crystal	space group	case	theory	remark	result
AlAuCa	P4/nmm, no. 129	-	PET-OMAD-S (machine-learned potential)	-	formation energy -0.68 eV/atom
SrZrPd2	P4/mmm	(110) surface, 9.6 Å film	r²SCAN	-	density of states within about 0.2 eV of the Fermi level 0.689 states/eV per atom
TaSi3C4	Amm2	neutral Si vacancy (site 1 of 2), 32-atom cell	HSE06	doubtful: the average over energy may be far from the value at the Fermi level itself, and can even change the other way	density of states within about 0.4 eV of the Fermi level 0.039 states/eV per atom
FeNi	P63/mmc, no. 194	Mn_{Ni}, sublattice concentration 1/18	PBEsol	-	density of states within about 0.4 eV of the Fermi level 1.230 states/eV per atom; spin polarisation near the Fermi level -18.28 %; largest spin moment on one atom 2.458 μB
Au2Nb5Zr	P-4m2, no. 115	-	MACE-MPA-0 (machine-learned potential)	-	transverse speed of sound in a polycrystal 2.388 km/s; elastic Debye temperature 302.6 K
Cl4CsH2Rb	I422, no. 97	-	PET-OMat-S (machine-learned potential)	-	elastic constant C44 4.57 GPa; Poisson's ratio (Hill average) 0.295; longitudinal speed of sound in a polycrystal 2.658 km/s; transverse speed of sound in a polycrystal 1.433 km/s; elastic Debye temperature 153.3 K
Cs2H6NaSc	Fm-3m, no. 225	(110) surface, t_film = 9.4 Å	N12-SX	-	ionization energy 5.46 eV
Ta4WTe10	Cm	neutral Te vacancy (site 2 of 10), 45-atom cell, from the pure elements	rev-vdW-DF2	doubtful: it includes the strain energy of another functional's geometry	formation energy 1.50 eV
Mo2Nb3W	Imma, no. 74	(001) surface, t_film = 20.3 Å	PBEsol	-	surface energy 2.94 J/m2
BaCuSi	P4/nmm, no. 129	(100) surface, t_film = 8.3 Å	HSE12+SOC	doubtful	work function 2.74 eV
gahnite (zinc aluminate)	-	Sc_{Zn}, sublattice concentration 1/8	PBEsol	-	substitution energy -1.32 eV
AgSbO3 (silver antimonate)	C2/m, no. 12	Bi_{Sb}, sublattice concentration 1/6	r2SCAN+D4	-	computed gap between filled and empty levels 0.193 eV